crystal  symmetry  method  remark  enthalpy of formation [eV atom⁻¹]  experimental value
TaW2Mo  F-43m, #216  PBE+SOC  -  -0.10  -
Ga3P2As  P3m1, #156  PBEsol  -  -0.37  -
ordered Zn0.5Hg0.5La2Se4  I-4, #82  PET-MAD-S 1.6 (machine-learned potential)  -  -1.75  -
Ta4CN  P31m, #157  PBEsol  -  -0.85  -
CoPdGeSi  Pm, #6  rev-vdW-DF2  doubtful: it includes the strain energy of another functional's geometry  -0.42  -
HfSnO4  I4_1/a, #88  PBEsol  -  -2.66  -
MgSnTa2O8  Amm2, #38  PBE  -  -2.30  -
Ni2AgSn  F-43m, #216  revPBE  -  0.11  -
SmVSb3  Pbcm, #57  PBE  -  -0.54  -
ordered Al0.5In1.5NAs  Pm, #6  PBEsol  -  -0.18  -
ordered Mg0.5Zn0.5O  P3m1, #156  MACE-MPA-0 (machine-learned potential)  -  -2.17  -
tetragonal WO3  P4/ncc  AM05  doubtful: it includes the strain energy of another functional's geometry  -2.08  WO3 (P21/c): formation enthalpy -200.84 kcal/mol, or -2.1773 eV/atom (298 K, yellow form)
MoTaS4  P-6m2, #187  r²SCAN  doubtful: it includes the strain energy of another functional's geometry  -1.10  -
Au3Ag3Sn2  Pm, #6  PBE+D3  doubtful: it includes the strain energy of another functional's geometry  0.06  -
TiVSn2S8  C2/m  LDA  doubtful: it includes the strain energy of another functional's geometry  -0.78  -
ordered Mg0.4Cd0.6Te  Imm2, #44  MACE-MPA-0 (machine-learned potential)  -  -0.65  -